## Ba4CaCu2O6(CO3) (space group Amm2, orthorhombic)
r2SCAN+U results
remark: Its Cu is formally divalent, but has no moment here. Opposed spins weren't tried, and may lie lower and have a far wider gap, so this state and its values may be false
average QTAIM atomic volume of Ba: 24.5 Å³
average QTAIM atomic volume of Ca: 10.4 Å³
average QTAIM atomic volume of Cu: 15.5 Å³
average QTAIM atomic volume of C: 3.5 Å³
average QTAIM atomic volume of O: 14.4 Å³

## BaLaAg2 (space group P21/m, monoclinic)
r2SCAN results
average QTAIM atomic volume of Ba: 30.8 Å³
average QTAIM atomic volume of La: 28.9 Å³
average QTAIM atomic volume of Ag: 33.6 Å³

## BaAuZn2Sn (space group I4mm, tetragonal)
r2SCAN results
average QTAIM atomic volume of Ba: 26.7 Å³
average QTAIM atomic volume of Au: 28.6 Å³
average QTAIM atomic volume of Zn: 17.8 Å³
average QTAIM atomic volume of Sn: 29.6 Å³

## Ba2AuGe (space group P21/m, monoclinic)
r2SCAN results
average QTAIM atomic volume of Ba: 31.2 Å³
average QTAIM atomic volume of Au: 36.5 Å³
average QTAIM atomic volume of Ge: 36.3 Å³

## Ca6Pt2N (space group P21/c, monoclinic)
r2SCAN results
average QTAIM atomic volume of Ca: 17.0 Å³
average QTAIM atomic volume of Pt: 54.8 Å³
average QTAIM atomic volume of N: 19.9 Å³

## LuBiRu2O7 (space group Imma, orthorhombic)
r2SCAN results
average QTAIM atomic volume of Lu: 11.8 Å³
average QTAIM atomic volume of Bi: 16.2 Å³
average QTAIM atomic volume of Ru: 11.1 Å³
average QTAIM atomic volume of O: 11.8 Å³

## Mg7Ga4 (space group P-6m2, hexagonal)
r2SCAN results
average QTAIM atomic volume of Mg: 7.6 Å³
average QTAIM atomic volume of Ga: 41.6 Å³

## Cu3TaNbO8 (space group P1)
r2SCAN+U results
average QTAIM atomic volume of Cu: 9.7 Å³
average QTAIM atomic volume of Ta: 9.4 Å³
average QTAIM atomic volume of Nb: 9.4 Å³
average QTAIM atomic volume of O: 12.8 Å³